DFT results

r2SCAN+rVV10 run on Mo(110) (clean surface), MoO2Cl2 adsorbed on a full inhibitor layer of diethyl sulfide (bound by Et2S → C2H5S* + C2H5*; 2.6 per nm²), less one molecule per cell,, cell footprint 1.54 nm² (remark: not checked against measurements; the reference layer relaxed to a lower form) finished: adsorption energy for molecular (undissociated) adsorption, negative if favourable = -4.45 eV